Compound  Space group  System  Theory  Remark  Energy of formation [eV per atom]
Ag3PSe3  R3c  -  AM05  doubtful: it includes the strain energy of another functional's geometry  -0.01
Fe1 Nb1 O6 Sr2  P4/mmm  -  DFT-LDA  doubtful: it includes the strain energy of another functional's geometry  -2.88
Hf1 Pt1 Se4  P2/m  -  PBE+D3(BJ)  -  -0.76
In4AlSb4As  Imm2  -  GGA-PBE  -  -0.14
Ca1 O2 Zn1  R3̄m  -  MACE-MPA-0 (machine-learned potential)  -  -2.21
S3 Si1 Zn1  -  sheet  DFT-LDA  -  -0.55
As2 Ga4 In1 Sb3  R3m  -  PET-MAD-S 1.6 (machine-learned potential)  -  -0.26
Br2 N2 Sr2 Ti1  I4/mmm  -  GGA-PBE  -  -1.57
Fe1 O2 S2 Ta1  P2/m  -  LAK  doubtful: it includes the strain energy of another functional's geometry  -1.56
Mn1 O6 Sn1 Ti2  R3  -  DFT-LDA  doubtful: it includes the strain energy of another functional's geometry  -2.66
O6 Pb2 Ru1 Sn1  P4/mmm  -  GGA-PBEsol  doubtful: it includes the strain energy of another functional's geometry  -1.17
Cu1 Ru1  P6̄m2  -  GGA-PBE  doubtful: it includes the strain energy of another functional's geometry  0.33
LaScO3  P3m1  -  rSCAN  doubtful: it includes the strain energy of another functional's geometry  -3.60
Bi1 In1 S1  P3m1  -  GGA-PBEsol  -  -0.18
Ga1 In1 Se2 Te1  R3m  -  r²SCAN+D3(BJ)  -  -0.47
Au1 Sb1 Sn2 Te5  P3m1  -  GGA-PBEsol  doubtful: it includes the strain energy of another functional's geometry  -0.12